Simulation summary

Compound & Symmetry & Case & Theory & Calculated band gap [eV] \\
\hline
B2 HfRu & Pm$\bar{3}$m, no. 221 & (110) face, 13.6 Å thin film & LDA & 0.00 \\